First-principles data

1. FePtMn₂Ni₄ (Amm2): PET-OMat-S (machine-learned potential) (remark: doubtful: the cell and its end members may not have kept one structure) energy of mixing from FePtNi6 and FePtMn6 in the P-6m2 structure -55.47 meV/atom